HSE06@PBE run on Al4P3As [Amm2] finished: calculated E_gap = 2.0 eV
DFT (PBEsol) run on α-CuAlCl4, uniaxially strained by +1% along [001], zero transverse strain (remark: without LO-TO splitting) finished: highest Γ-point phonon frequency = 501 1/cm
hybrid DFT (HSE06) run on SnS, sheet, on the lattice of SnSe finished: electron affinity (EA) = 3.2 eV
BLYP run on orthorhombic Pd2GeAl [C222] finished: average DOS within approximately ±0.2 eV of the Fermi level = 0.447 states/eV per atom, Fermi velocity averaged over the Fermi surface = 5.997 10⁵ m/s
DFT (PBE) run on B2 SiRu finished: average DOS within approximately ±0.2 eV of the Fermi level = 0.148 states/eV per atom
DFT (PBE) run on tetragonal Co4Hf4Ge7 [I4/mmm], biaxial ε_∥ = -0.5%, (001) plane (remark: doubtful: the average over energy may be far from the value at the Fermi level itself, and can even change the other way) finished: average DOS within approximately ±0.4 eV of the Fermi level = 0.557 states/eV per atom
MACE-MPA-0+D3(BJ) (machine-learned potential) run on tetragonal Zn4GeSiO8 [I-4], -1% [110] uniaxial strain finished: cell volume per atom = 12 Å³ per atom
DFT (PBEsol) run on tetragonal LiLaAg4Ge4 [P4mm] finished: heat of formation = -0.2 eV per atom
DFT (PBE) run on cubic Li2PtSb [F-43m] finished: average DOS within approximately ±0.2 eV of the Fermi level = 0.298 states/eV per atom, Fermi velocity averaged over the Fermi surface = 8.339 10⁵ m/s
DFT (PBE) run on tetragonal MnCo [P4/mmm], biaxial ε_∥ = -3%, (110) plane finished: electronic DOS g(E_F) = 1.036 states/eV per atom, Fermi velocity averaged over the Fermi surface = 3.838 10⁵ m/s, spin polarisation in the vicinity of the Fermi level = 41.08 %, largest local magnetic moment (spin contribution) = 0.975 μ_B
DFT (PBEsol) run on orthorhombic Hf2ZrNb2N5 [Immm] finished: lattice constant a = 3.149 Å, lattice parameter b = 4.452 Å, c-axis lattice parameter = 15.81 Å, calculated density = 10.55 g/cm3, mean nearest-neighbour (NN) spacing = 2.213 Å, shortest N–X distance (X in the first shell) = 2.193 Å
DFT (PBEsol) run on Al8P7As [Cm], +2% biaxial strain in the (010) plane finished: lattice constant a = 13.61 Å, lattice parameter b = 3.829 Å, c-axis lattice parameter = 13.68 Å, calculated density = 2.399 g/cm3, mean nearest-neighbour (NN) spacing = 2.338 Å, shortest Al–X distance (X in the first shell) = 2.396 Å